Simulation summary

Calculations on Ca2Ni6GeC (R-3m) with r2SCAN yield a bulk modulus of 132 GPa.
With r2SCAN, we obtain for PtNaIO6 (P-31c, No. 163) a quadrupole coupling size (I) of 141 MHz, a highest NQR line (I) of 42.4 MHz, a field gradient Vzz (O) of -15.3 ×10²¹ V/m², a field gradient's asymmetry (O) of 0.70, a quadrupole coupling size (O) of 9.47 MHz and a highest NQR line (O) of 2.63 MHz.
Calculations on MoZr5 (P4/mmm, No. 123) with r2SCAN yield a colour CIELAB (L*) of 76, a colour CIELAB (a*) of 5, a colour CIELAB (b*) of 0.00 and a colour CIELAB (C*) of 5.
Calculations on Ta2IrSe6 (C2/m) with r2SCAN+rVV10 yield an interband ε2 (0.5 eV) of 10, an interband ε2 (0.75 eV) of 2.7, an interband ε2 (1 eV) of 3.0, an interband ε2 (1.25 eV) of 4.4, an interband ε2 (1.5 eV) of 4.6 and an interband ε2 (2 eV) of 5.0.
Calculations on SnTiNiS3 (P21/m, No. 11) with r2SCAN yield an electrons per atom (filled shells, Sn 5p) of 1.8, an electrons per atom (filled shells, S 3p) of 4.6 and a band centre from the valence band top (filled shells, S 3p) of -4.09 eV.
With r2SCAN, we obtain for GaZn4Au3Sr2 (P-4m2, No. 115) a resistivity times mean free path along worst axis of 32.2 ×10⁻¹⁶ Ω m².
With r2SCAN, we obtain for PtTbGe2 (Immm, No. 71) a formation energy of -1.0 eV per atom.
Calculations on LaBaAs2S6 (P21/c, No. 14) with r2SCAN+rVV10 yield a hole mass (at 35° from a) of 0.90 m_e, a hole mass (at 22° from [101]) of 1.3 m_e and a hole mass (along b) of 1.7 m_e.
Calculations on Zr2AgC (Cmcm) with r2SCAN yield a unscreened plasma energy of free electrons of 3.03 eV, a least unscreened plasma energy over polarisations of 2.49 eV, a lowest plasmon of 14.85 eV, a plasmonic quality −ε1/ε2 at 633 nm of 0.10, a sunlight absorbed by an opaque piece of 47 % and a daylight through a 10 nm film of 33 %.
With r2SCAN, we obtain for ZrOsP (P-62m) a colour CIELAB (L*) of 76, a colour CIELAB (a*) of 0.00, a colour CIELAB (b*) of -1 and a colour CIELAB (C*) of 1.
With r2SCAN+SOC, we obtain for MgBa2SbAs (Cmc21, No. 36) a valence spin splitting of 0.00 meV, a valence spin splitting coefficient α of 0.22 eV Å, a conduction spin splitting of 0.00 meV and a conduction spin splitting coefficient α of 0.06 eV Å.
With r2SCAN, we obtain for InPtRhZr (I-4m2, No. 119) a field gradient Vzz (Zr) of -1.17 ×10²¹ V/m², a field gradient's asymmetry (Zr) of 0.00, a quadrupole coupling size (Zr) of 4.97 MHz, a highest NQR line (Zr) of 1.49 MHz, a field gradient Vzz (Rh) of -6.59 ×10²¹ V/m² and a field gradient's asymmetry (Rh) of 0.00.
With r2SCAN, we obtain for Rh2NiNb (P4/mmm, No. 123) a states at the Fermi level of 0.40 per eV per atom.
With r2SCAN+rVV10, we obtain for Y6AsTe3Se2 (C2/m) a unscreened plasma energy of free electrons of 3.24 eV, a least unscreened plasma energy over polarisations of 2.36 eV, a lowest plasmon of 16.20 eV, a plasmonic quality −ε1/ε2 at 633 nm of 0.36, a sunlight absorbed by an opaque piece of 51 % and a daylight through a 10 nm film of 63 %.
Calculations on NaHgMnCl5 (C2/c) with r2SCAN+U+rVV10 yield a mean spins with what they induce (Mn) of 5 μB.
With r2SCAN+rVV10, we obtain for recoil-free γ-ray resonance absorption by antimony-121 in BiCuBaSb (P4/nmm, No. 129) an isomer shift against InSb (Sb) of 0.92 mm/s, a quadrupole coupling (Sb) of -2.49 mm/s, a field gradient Vzz (Sb) of 5.68 ×10²¹ V/m² and a field gradient's asymmetry (Sb) of 0.00.
With r2SCAN, we obtain for OsSr2Na3O6 (C2/m, No. 12) a Neel temperature of 17 K, a mean field temperature of 26 K, a Curie Weiss temperature of -34 K, a magnon bandwidth of 5.3 meV, a fastest magnon speed of 3.8 km/s and a slowest magnon speed of 1.3 km/s.
Calculations on half-Heusler CoNbSb (F-43m, No. 216) with r2SCAN yield an electrons per atom (filled shells, Nb 4d) of 4.4, a band centre from the Fermi level (filled shells, Nb 4d) of -3.24 eV, an electrons per atom (filled shells, Co 3d) of 8.0, a band centre from the Fermi level (filled shells, Co 3d) of -2.82 eV, an electrons per atom (filled shells, Sb 5s) of 1.4 and a band centre from the Fermi level (filled shells, Sb 5s) of -11.38 eV.
Calculations on Sr3SbBO3 (P63/mmc, No. 194) with HSE06 yield a calculated least direct gap of 3.02 eV, a calculated band gap with spin-orbit coupling of 2.76 eV and a calculated least direct gap with spin-orbit coupling of 2.90 eV.
Calculations on SnBi6Se10 (R-3m, No. 166) with r2SCAN+rVV10 yield an electron mass (in the ab plane) of 0.15 m_e and an electron mass (along c) of 1.8 m_e.
Calculations on Pt9CoSc2 (P4/mmm, No. 123) with r2SCAN yield a shear modulus of 93.0 GPa, a Young's modulus of 245 GPa, a Poisson ratio of 0.32, a density of 17.2 g/cm³, a hydrostatic bulk modulus of 227 GPa and a universal anisotropy index of 0.30.
With r2SCAN+SOC, we obtain for N2O14S3 (Cc, No. 9) a r2SCAN gap with the coupling of 2.56 eV.
Calculations on Rh5Ni5Cr2 (C2/m, No. 12) with r2SCAN yield a net magnetic moment of 0.0 μB per atom.
Calculations on Cu3BaSe3 (Pm-3n, No. 223) with r2SCAN yield a plasma frequency of 2.84 eV, a rms Fermi velocity of 5.36 ×10⁵ m/s and a resistivity times mean free path of 32.9 ×10⁻¹⁶ Ω m².
Calculations on Al2ZnW (I4/mmm, No. 139) with r2SCAN (remark: metallic, and in good metals electrons carry most of the heat) yield a bulk over shear modulus of 1.38, a longitudinal sound speed of 6.14 km/s, a transverse sound speed of 3.73 km/s, a mean sound speed of 4.12 km/s, a Debye temperature of 502 K and a minimum lattice thermal conductivity of 1.3 W/(m K).
Calculations on C20H40N4P2 (P-1) with HSE06 yield a calculated least direct gap of 3.78 eV and a calculated band gap with spin-orbit coupling of 3.78 eV.
Calculations on BiTi3 (Cmcm, No. 63) with r2SCAN yield a states at the Fermi level per eV per atom of its element (Ti 3d) of 1.06, a states at the Fermi level per eV per atom of its element (Bi 6s) of 0.009 and a states at the Fermi level per eV per atom of its element (Bi 6p) of 0.11.
Calculations on Co2LaSi4 (Pnma, No. 62) with r2SCAN yield a mean Bader basin volume (La) of 20.3 Å³, a mean Bader basin volume (Co) of 13.7 Å³ and a mean Bader basin volume (Si) of 14.2 Å³.
Calculations on BiCa2F (P21/c, No. 14) with r2SCAN+rVV10 shifted to the HSE06 gap yield a calculated onset above band gap of 0.17 eV, an onset of direct absorption at 10 per μm of 2.01 eV, a direct absorption at 589 nm of 13 per μm and an efficiency of an ideal solar cell 0.5 μm thick by direct absorption of 26.3 %.
With r2SCAN, we obtain for Zn3AgHf2 (Fmmm, No. 69) an interband ε2 (0.5 eV) of 21, an interband ε2 (0.75 eV) of 13, an interband ε2 (1 eV) of 17, an interband ε2 (1.25 eV) of 21, an interband ε2 (1.5 eV) of 20 and an interband ε2 (2 eV) of 19.
With r2SCAN, we obtain for the 99Ru Mössbauer spectrum of GdRu2Ge2 (I4/mmm) an isomer shift against Ru metal (Ru) of -0.45 mm/s, a quadrupole coupling (Ru) of 0.34 mm/s, a field gradient Vzz (Ru) of 4.44 ×10²¹ V/m² and a field gradient's asymmetry (Ru) of 0.00.
Calculations on Hf4SiC2 (Cmcm, No. 63) with r2SCAN yield a states at the Fermi level per eV per atom of its element (Hf 5d) of 0.46, a states at the Fermi level per eV per atom of its element (Si 3p) of 0.18 and a states at the Fermi level per eV per atom of its element (C 2p) of 0.092.